Simulation summary

1. 4H-SiC in P63mc, B on C's site next to Cl on C's site, 4H polytype, charge 0, on the C site with 4 Si at 1.88 to 1.90 Å and the C site with 4 Si at 1.89 Å: r²SCAN (remark: such values missed their lab check) initial-state C 1s binding-energy shift from the perfect crystal (one atom 4.7 Å from the defect's centre) -0.14 eV